When Ag3Cu3Sn2 (#6) is calculated with PBE, the a is 5.201 angstrom, the unit cell dimension b is 4.598 angstrom, the length of lattice vector c is 5.728 angstrom, the calculated density is 9.113 g/cc, the mean nearest-neighbour distance is 2.787 angstrom and the conventional unit cell angle β is 91.20 deg. When ordered Sn0.5Ge0.5Sb2Te4 (#8) is calculated with PBE+D3(BJ), the a is 27.40 angstrom, the unit cell dimension b is 4.284 angstrom, the length of lattice vector c is 7.427 angstrom, the calculated density is 6.501 g/cc, the mean nearest-neighbour distance is 2.983 angstrom and the conventional unit cell angle β is 95.24 deg. We ran PBE on FeB-type HfSi (Pnma) (-1% uniaxial strain along [100]) and found that its maximum first-shell bond length around hafnium is 2.877 angstrom and its average Poisson strain is 0.295 %. When Y2TlP3 (P-6m2) is calculated with PBEsol, the density of electronic states g(E) within roughly 0.2 eV on either side of the Fermi level is 0.278 states/eV per atom. When a sheet of NbMoS4 (+2% biaxial strain in its plane) is calculated with GFN1-xTB (tight binding), the density of electronic states g(E) within roughly 0.2 eV on either side of the Fermi level is 0.888 states/eV per atom, the energy relative to the unstrained structure is 7.427 meV atom⁻¹ and the mean in-plane stress (σ_xx + σ_yy)/2 (negative in compression) is 1.726 N/m. We ran PBEsol on Ta2NbN3 (#155) (+1.6% biaxial strain in the (10-10) plane) and found that its lowest optical phonon frequency at Γ (imaginary shown as negative) is 211.7 cm^-1. When ScIn4AlN6 (#8) (-1% uniaxial strain along [100]) is calculated with PET-MAD-S 1.6 (machine-learned potential), the volume per atom is 14.4 Å3/atom. When Lu2GaAlS5O (Cm) is calculated with PBEsol, the enthalpy of formation is -1.58 eV atom⁻¹. We ran PBEsol on YBi2O4Cl (#123) and found that its m_e* is 0.23 m0. We ran r2SCAN+rVV10 on SnO (tin monoxide) (#186) and found that its calculated density is 5.675 g/cc, its mean nearest-neighbour distance is 2.173 angstrom, its a is 4.112 angstrom, its length of lattice vector c is 5.383 angstrom and its minimum pair distance r_min around Sn sites is 2.173 angstrom. When SnO (tP4, P4/nmm) is measured, the density is 6.45 g/cm³. When ordered AlSe0.5S0.5 (#156) (+3% biaxial strain in the (0001) plane) is calculated with PET-OMAD-S+D3(BJ) (machine-learned potential), the volume per atom is 22.8 Å3/atom. When HfTa2Ge6 (C222) (-2% biaxial strain in the (100) plane) is calculated with r2SCAN, the maximum first-shell bond length around hafnium is 2.880 angstrom and the strain along the (100) plane normal is 0.905 %. When ScZrH4 (#166) is calculated with PBEsol, the calculated density is 4.373 g/cc, the mean nearest-neighbour distance is 2.050 angstrom, the a is 3.350 angstrom, the length of lattice vector c is 16.43 angstrom and the average Zr-site bond length (8 nearest neighbors) is 2.053 angstrom. We ran LDA on PbSiCSn (P3m1) and found that its volume per atom is 19.6 Å3/atom. We ran PET-OMAD-S (machine-learned potential) on Sr3ZrTi2O9 (#164) (+1.5% biaxial strain in the (11-20) plane) and found that its energy relative to the unstrained structure is 5.423 meV atom⁻¹ and its average of the two in-plane principal stresses (tension taken as positive) is 4.523 GPa. When SrMgHfTiO6 (#216) (at 2 GPa) is calculated with PBEsol, the volume per atom is 12.2 Å3/atom.